With r²SCAN+rVV10, we obtain for the Rh(Ga) defect in GaN (site fraction 1/18) a ΔE_sub of 5.01 eV.
With r2SCAN meta-GGA, we obtain for MgZnSnHgTe4 (space group C2) (remark: doubtful: it includes the strain energy of another functional's geometry) a MgZnHg2Te4–MgZnSn2Te4 mixing energy (I-42m endmembers as reference) of 12.17 meV atom⁻¹.